Q: What does HISS + transition-state theory with a kT/h prefactor give for a Si dangling bond (backed by two Si and one O) near the interface of SiO2 on Si0.75Ge0.25(001) strained to Si (0.7 Å into the Si0.75Ge0.25 from interface 2, total charge +1, reaction: Si-F → bare Si + F in a nearby bond) (remark: one path at one site in one model; more than one step, with one saddle converged; not checked against measurements)?
A: The log10(reverse rate / 1 s⁻¹) at 125 °C is -6.1 and the log10(reverse rate / 1 s⁻¹) at 400 °C is 1.9.